DFT results

According to DFT-HSE06, the Na-S pair (NaZn–SO) in B4 zinc oxide (charge 0, spin 1/2, about C3v symmetry, nucleus: Zn with 4 O at 1.98 Å, 3.15 Å from the atom with the most spin) (remark: this charge is never the stable one; the isotropic part lacks core polarization) has an isotropic ⁶⁷Zn hyperfine coupling a of -8.16 MHz and an axial ⁶⁷Zn hyperfine coupling b (A∥ = a + 2b) of 0.14 MHz.

According to DD-PBE0 on HSE06 geometries, Zn on Al's site next to Zr on Al's site in wurtzite AlN in P63mc (charge +1, spin 1/2, about Cs symmetry, nucleus: Zn with 4 N at 1.96 to 2.18 Å, part of the defect, 2.18 Å from the atom with the most spin) (remark: the isotropic part lacks core polarization) has an isotropic ⁶⁷Zn hyperfine coupling a of -54.5 MHz and an axial ⁶⁷Zn hyperfine coupling b (A∥ = a + 2b) of 9.41 MHz.

According to DFT-HSE06, substitutional Os on the Ga site (OsGa) in InGaZnO4 (IGZO) in P2/m (Ga and Zn ordered in rows, charge 0, spin 3/2, about Cs symmetry, nucleus: Zn with 4 O at 1.96 to 2.01 Å, 3.54 Å from the atom with the most spin, mean of 2 alike) (remark: the isotropic part lacks core polarization) has an isotropic ⁶⁷Zn hyperfine coupling a of 3.49 MHz and an axial ⁶⁷Zn hyperfine coupling b (A∥ = a + 2b) of 0.25 MHz.

According to r2SCAN on HSE06 geometries, Zn on La's site in hexagonal La2O3 in P-3m1 (charge 0, spin 1/2, about Cs symmetry, nucleus: Zn with 4 O at 2.00 to 2.11 Å, part of the defect, 3.33 Å from the atom with the most spin) (remark: a lower, rearranged state exists; the isotropic part lacks core polarization) has an isotropic ⁶⁷Zn hyperfine coupling a of -2.16 MHz and an axial ⁶⁷Zn hyperfine coupling b (A∥ = a + 2b) of 0.10 MHz.

At the DFT-HSE06 level, the F-Zn pair (FO–ZnIn) in c-indium oxide (charge +1, spin 1/2, on the In site with 6 O at a mean 2.19 Å, about C1 symmetry, nucleus: Zn with 5 O at 2.04 to 2.12 Å, part of the defect, 2.06 Å from the atom with the most spin) (remark: the isotropic part lacks core polarization) shows an isotropic ⁶⁷Zn hyperfine coupling a of -61.0 MHz and an axial ⁶⁷Zn hyperfine coupling b (A∥ = a + 2b) of -4.30 MHz.

According to DD-PBE0 on HSE06 geometries, C on O's site next to Zn on Al's site in α-Al2O3 in R-3c (charge 0, spin 1/2, about C1 symmetry, nucleus: Zn with 4 O at 1.93 to 2.11 Å, part of the defect, 2.46 Å from the atom with the most spin) (remark: this charge is never the stable one; the isotropic part lacks core polarization) has an isotropic ⁶⁷Zn hyperfine coupling a of -1.13 MHz and an axial ⁶⁷Zn hyperfine coupling b (A∥ = a + 2b) of 3.39 MHz.

At the PBEsol on HSE06 geometries level, Zn on Y's site in cubic Y2O3 in Ia-3 (charge +2, spin 3/2, on the Y site with 6 O at a mean 2.28 Å, about C3 symmetry, nucleus: Zn with 3 O at 1.94 Å, part of the defect, 2.91 Å from the atom with the most spin) (remark: a lower, rearranged state exists; the ground state is unsure; the isotropic part lacks core polarization) shows an isotropic ⁶⁷Zn hyperfine coupling a of -3.56 MHz and an axial ⁶⁷Zn hyperfine coupling b (A∥ = a + 2b) of 0.04 MHz.